First-principles data

Compound & Symmetry & Method & ΔEf [eV per atom] \\
\hline
wolframite-type GaTaO4 & P2/c & r2SCAN & -2.7 \\